DFT results

formula; symmetry; functional; remark; energy of mixing from NaSr4B3N6 and NaPb4B3N6 in the Im-3m structure [meV/atom]
NaSrPb3B3N6; R-3m; SCAN; doubtful: it includes the strain energy of another functional's geometry; -6.100